At the HSE06+D3 level, C2H2N2O (Pnma) shows a computed band-gap energy of 5.45 eV. At the LDA level, kesterite Cu2ZnGeTe4 (at 4.5 GPa) shows a computed band-gap energy of 0.00 eV. According to r²SCAN, LaAgGa2Al (I-4m2) has an a of 4.304 Å, a unit-cell edge length c of 11.04 Å, a calculated density of 6.711 g/cm3 and a ⟨d_NN⟩ of 2.709 Å. At the PET-OMat-S (machine-learned potential) level, HfFe2Sn3 (Cmmm) (remark: without LO-TO splitting) shows a top zone-centre optical mode of 215 cm-1. According to TASK, RaSnF6 (R-3) has a computed band-gap energy of 7.78 eV. At the PBEsol level, BaPbTaNbO6 (F-43m) shows a softest optical mode frequency at q = 0 (negative if unstable) of 42.10 cm-1. At the HSE06 level, MnSnSb2O8 (Cmmm) (remark: not the ground state) shows a net spin moment of 0.42 μB per atom. At the DD-RSH-CAM level, C30H32N2O2 (P-1) shows a computed direct gap E_g,dir of 2.381 eV. According to PBEsol, CsLaS2 (R-3m) (+1.6% biaxial strain in the (11-20) plane, other dimensions held) (remark: doubtful) has an electron band mass of 0.57 mₑ. At the r²SCAN0 level, C10H8BCl2N2 (P-1) shows a computed band-gap energy of 0.95 eV. At the HSE06 level, CdMn3Se2Te2 (R3m) (at 1 GPa) (remark: not the ground state) shows an average volume per atom of 29.5 Å³/atom. According to HSE06, Sr2MgO2I2 (C2/m) has a computed direct gap E_g,dir of 4.781 eV. According to PBEsol, Pb2HgSn3S6 (C2/m) has a formation energy from the elements of -0.42 eV atom⁻¹. At the revPBE0 level, C6H5N3OSe (P21) (at 6 GPa) shows a computed direct gap E_g,dir of 3.640 eV. At the SG4 level, CdHg3Zn3Te7 (R3m) (+2.4% biaxial strain in the (0001) plane, other dimensions held) shows an elastic strain energy of 10.26 meV per atom and a mean in-plane stress (negative in compression) of 2.145 GPa. At the LDA level, TiMo5Ge2 (P-4m2) shows a computed band-gap energy of 0.00 eV.